Simulation summary

PBEsol+DMFT run on CrFe4Ir (F-43m), neutral Ir vacancy, 24-atom cell finished: largest lasting moment of a d shell in the paramagnet = 1.360 μB, largest instantaneous moment of a d shell = 2.602 μB
PBEsol+DMFT run on Nb4CrN5 (I4/m), (001) surface, 6.5 Å film finished: largest lasting moment of a d shell in the paramagnet = 3.509 μB, largest instantaneous moment of a d shell = 3.666 μB
PBEsol+DMFT run on Cr6GaGe (Pm-3, no. 200) finished: largest lasting moment of a d shell in the paramagnet = 0.191 μB, largest instantaneous moment of a d shell = 1.973 μB, mass enhancement of the quasiparticles = 1.293
PBEsol+DMFT run on B2Cu2O6Sr (I4/mcm, no. 140) (remark: not the ground state) finished: largest lasting moment of a d shell in the paramagnet = 0.835 μB, largest instantaneous moment of a d shell = 0.931 μB
PBEsol+DMFT run on La438 (La4Ni3O8) (Fmmm, no. 69) finished: largest lasting moment of a d shell in the paramagnet = 0.489 μB, largest instantaneous moment of a d shell = 1.056 μB
PBEsol+DMFT run on Br2CoF2K2 (C2/m, no. 12), chlorine atom occupying a bromine lattice site (ClBr), 12.5% Cl finished: largest lasting moment of a d shell in the paramagnet = 2.941 μB, largest instantaneous moment of a d shell = 2.956 μB
PBEsol+DMFT run on Ge6Ni6V (P6/mmm, no. 191), (10-11) surface plane, 7.5 Å film (remark: doubtful: the result may owe much to the strain of another method's geometry) finished: largest lasting moment of a d shell in the paramagnet = 2.091 μB, largest instantaneous moment of a d shell = 2.691 μB
PBEsol+DMFT run on Ag2F5Pd (P-1, no. 2), neutral silver vacancy (VAg), 32-atom cell finished: largest lasting moment of a d shell in the paramagnet = 1.557 μB, largest instantaneous moment of a d shell = 1.691 μB
PBEsol+DMFT run on Al3GaMn12 (Im-3m, no. 229) finished: largest lasting moment of a d shell in the paramagnet = 1.859 μB, largest instantaneous moment of a d shell = 2.594 μB
PBEsol+DMFT run on CrCoTe2Br2 (P-1) finished: largest lasting moment of a d shell in the paramagnet = 3.568 μB, largest instantaneous moment of a d shell = 3.751 μB
PBEsol+DMFT run on Hf4MnN24Nb4Ti15 (I4mm, no. 107) finished: largest lasting moment of a d shell in the paramagnet = 4.477 μB, largest instantaneous moment of a d shell = 4.539 μB
PBEsol+DMFT run on Ni2SiSr (Pmmn, no. 59), (100) surface plane, 6.0 Å film finished: largest lasting moment of a d shell in the paramagnet = 0.053 μB, largest instantaneous moment of a d shell = 0.941 μB, mass enhancement of the quasiparticles = 1.186
PBEsol+DMFT run on AlCoCuIr, film with its surfaces parallel to the (110) planes, about 8 Å thick finished: largest lasting moment of a d shell in the paramagnet = 1.400 μB, largest instantaneous moment of a d shell = 1.756 μB, mass enhancement of the quasiparticles = 3.421
PBEsol+DMFT run on Bi2MnSr (C2, no. 5) finished: largest lasting moment of a d shell in the paramagnet = 4.650 μB, largest instantaneous moment of a d shell = 4.691 μB
PBEsol+DMFT run on Ag3LiO6Ru2 (C2/m, no. 12) finished: largest lasting moment of a d shell in the paramagnet = 1.603 μB, largest instantaneous moment of a d shell = 2.018 μB
PBEsol+DMFT run on NbO4W (I41md, no. 109), (110) surface plane, 7.3 Å film finished: largest lasting moment of a d shell in the paramagnet = 0.044 μB, largest instantaneous moment of a d shell = 1.454 μB, mass enhancement of the quasiparticles = 1.018
PBEsol+DMFT run on MnPRh (Pnma, no. 62) finished: largest lasting moment of a d shell in the paramagnet = 3.000 μB, largest instantaneous moment of a d shell = 3.286 μB
PBEsol+DMFT run on As2Fe4Sc (P42/mnm, no. 136) finished: largest lasting moment of a d shell in the paramagnet = 0.722 μB, largest instantaneous moment of a d shell = 1.893 μB, mass enhancement of the quasiparticles = 1.944
PBEsol+DMFT run on Ni2SiO4 (Fd-3m), N substituting for O, 1 in 16 finished: largest lasting moment of a d shell in the paramagnet = 1.876 μB, largest instantaneous moment of a d shell = 1.909 μB
PBEsol+DMFT run on NiPt2Si4 (R-3m, no. 166), (10-11) surface plane, 9.7 Å film finished: largest lasting moment of a d shell in the paramagnet = 0.045 μB, largest instantaneous moment of a d shell = 0.971 μB, mass enhancement of the quasiparticles = 1.036
PBEsol+DMFT run on PtSe3TeTi (Cm, no. 8) finished: largest lasting moment of a d shell in the paramagnet = 0.000 μB, largest instantaneous moment of a d shell = 1.516 μB, mass enhancement of the quasiparticles = 1.036
PBEsol+DMFT run on W3VS5Se3 (Pm), neutral W vacancy (site 3 of 3), 24-atom cell finished: largest lasting moment of a d shell in the paramagnet = 0.316 μB, largest instantaneous moment of a d shell = 1.814 μB
PBEsol+DMFT run on AgAsNi2O6 (R3, no. 146), neutral arsenic vacancy (VAs), 40-atom cell finished: largest lasting moment of a d shell in the paramagnet = 1.843 μB, largest instantaneous moment of a d shell = 1.901 μB
PBEsol+DMFT run on Na4O5Tc (I4, no. 79), magnesium atom occupying a sodium lattice site (MgNa), 1 in 12 finished: largest lasting moment of a d shell in the paramagnet = 1.642 μB, largest instantaneous moment of a d shell = 2.143 μB